Computed values

Formula, Symmetry, System, Theory, Remark, Result
Sn₂VS₆, "P-3m1, no. 164", under an applied pressure of 3 GPa, r2SCAN, -, DOS spin polarization near EF 86.32 %; largest local spin magnetic moment μ_spin 1.389 μ_B
Ni₆PtMn, "Fm-3m, no. 225", +0.75% uniaxial strain parallel to [001], PBEsol, doubtful, DOS spin polarization near EF -46.79 %
SnFe₂PbO₆, "P4/mmm, no. 123", under an applied pressure of 6 GPa, SCAN, doubtful, DOS spin polarization near EF 7.78 %
cubic perovskite RuBaO₃, "Pm-3m, no. 221", same cell size and shape as BaFeO₃, r2SCAN, -, DOS spin polarization near EF -43.30 %
Ni₉LaMg₂, "R-3m, no. 166", -1% biaxial strain parallel to (0001), PBEsol, doubtful, DOS spin polarization near EF -17.76 %
GaAlMn₆C₂, "Fm-3m, no. 225", +0.8% uniaxial strain parallel to [111], PBE, -, DOS spin polarization near EF -38.67 %; largest local spin magnetic moment μ_spin 1.347 μ_B; elastic strain energy 0.563 meV/atom; uniaxial stress (tension positive) 2.080 GPa
VNb₂WO₈, "Pm, no. 6", +1.5% uniaxial strain parallel to [100], PBEsol, -, DOS spin polarization near EF 21.08 %; largest local spin magnetic moment μ_spin 1.207 μ_B; elastic strain energy 1.269 meV/atom; uniaxial stress (tension positive) 2.359 GPa
Pd₆FeMn, "Fm-3m, no. 225", -, PBE, doubtful, DOS spin polarization near EF 6.47 %
CoFeMn, "I4mm, no. 107", -, PBEsol, doubtful, DOS spin polarization near EF 46.44 %
MoMnN₂, "P6₃/mmc, no. 194", -, PBEsol, doubtful, DOS spin polarization near EF -9.51 %
SnRuSr₂O₆, "P4/mmm, no. 123", under an applied pressure of 8 GPa, SCAN, not the ground state; doubtful, DOS spin polarization near EF -98.03 %; largest local spin magnetic moment μ_spin 1.386 μ_B
Ni₃Co₃FeMn, "P4mm, no. 99", +4.5% uniaxial strain parallel to [001], PBEsol, doubtful, DOS spin polarization near EF -9.36 %; elastic strain energy 10.17 meV/atom
Nb3VN4, Pm-3m, -, WC, doubtful, DOS spin polarization near EF 8.96 %
VSe₂, -, 2D sheet, vdW-DF, -, DOS spin polarization near EF 83.68 %; average in-plane Young's modulus of the sheet 50.16 N/m
CoPtFeMn, "P4mm, no. 99", -1.5% uniaxial strain parallel to [001], PBEsol, doubtful, DOS spin polarization near EF -44.16 %
FeMnSr₂O₆, "Fm-3m, no. 225", under an applied pressure of 7.5 GPa, PBE, doubtful, DOS spin polarization near EF 42.88 %